Simulation summary

When a substitutional zinc impurity at the gold site (ZnAu) (site 2 of 2) in Ca₅Au₄In in P4/mmm (1/16 substitution) is calculated with GGA-PBEsol, the substitution energy is 1.06 eV.
We ran r2SCAN+rVV10 on a substitutional boron impurity at the phosphorus site (BP) in SrScP in P4/nmm (1/8 substitution) and found that its substitution energy is 3.20 eV.